Calculated properties

SiO2(101) (α-cristobalite, 4.9 single silanols/nm²), band of the Hf-N stretch of NH bonded to C and Hf (one mode per cell) at the reacting site after the step O-HfCl3* + MeNH2 → O-HfCl2(NHMe)* + HCl (earlier: HfCl4 binds at O-H and loses Cl as HCl), 1.6 nm² cell by r2SCAN+rVV10 (remark: the product may have lower forms; less sure, as it couples to atoms that were held) => contribution of the assigned motion to the band 74 %
amorphous Ru35Nb65, melt-quenched by LDA on PBEsol geometries (remark: not fully relaxed; a learned potential made the glass) => D(EF) 0.96 states/(eV atom)
amorphous In-Zn oxide (In:Zn = 1:5), O atom (bonded to 3 In and 1 Zn; 3.58 Å from the defect) at interstitial H (charge -1; as H on metal; nearest metals In at 1.8 Å, Zn at 2.7 Å, In at 2.8 Å, Zn at 2.9 Å and Zn at 2.9 Å) by LAK on r2SCAN geometries (remark: such values missed their lab check; a learned potential made the glass; usually not the lowest form at this charge; includes a lasting rearrangement of the glass) => ¹⁷O C_Q 2.51 MHz
BHF adsorbed on Rh(100) by rev-vdW-DF2 (remark: this method missed its lab check; some starts fell apart, so it may be short-lived) => formation energy E_f with respect to gaseous BH3, HF and H2 -2.42 eV